1. TiSiNbGe3 (100) surface (space group C2), 8.6 Å thick layer: rev-vdW-DF2 near-Fermi-level density of states (DOS, window half-width ≈ 0.2 eV) 0.577 states/eV per atom
2. Sc2AsSe, (11-20) surface slab, t_film ≈ 10 Å, surface ∥ parent {110}_cubic: DFT-LDA near-Fermi-level density of states (DOS, window half-width ≈ 0.2 eV) 0.490 states/eV per atom
3. orthorhombic perovskite NbSrO3 (001) surface, 5.7 Å thick layer: DFT (PBEsol) (remark: doubtful) near-Fermi-level density of states (DOS, window half-width ≈ 0.2 eV) 0.427 states/eV per atom
4. SnZrHf (100) surface (space group P4/nmm), 10.2 Å thick layer: DFT-LDA near-Fermi-level density of states (DOS, window half-width ≈ 0.2 eV) 1.216 states/eV per atom
5. V3Al (space group Cmmm), (010) surface, 4.2 Å film: DFT (PBEsol) near-Fermi-level density of states (DOS, window half-width ≈ 0.2 eV) 1.244 states/eV per atom
6. Cu2MoTi5 (100) surface (space group I4/mmm), 11.1 Å thick layer: DFT (PBEsol) near-Fermi-level density of states (DOS, window half-width ≈ 0.2 eV) 1.441 states/eV per atom
7. NiCo2Ru (11-20) surface (space group P-6m2), 7.7 Å thick layer: DFT (PBEsol) near-Fermi-level density of states (DOS, window half-width ≈ 0.2 eV) 1.555 states/eV per atom, spin polarization near the Fermi level -39.77 %, largest on-site spin moment 1.815 μB
8. GaCoRuZr (110) surface (space group F-43m), 10.8 Å thick layer: DFT-LDA near-Fermi-level density of states (DOS, window half-width ≈ 0.2 eV) 0.593 states/eV per atom